Task: estimate the PBEsol ΔSCF on r2SCAN+rVV10 geometries result for an F atom (in F3S; bonded to S) of reacted SF4 (split into F3S (on Hf and O) and F (on Hf)) on HfO₂(1̄11) (monoclinic, clean surface) (coverage 0.76 per nm²) (remark: its lab check passed, but had no case like this; other products may be lower).
Answer: core-level F 1s binding energy (from the vacuum level of the adsorbate-free surface, calibrated to one measured line) 692.63 eV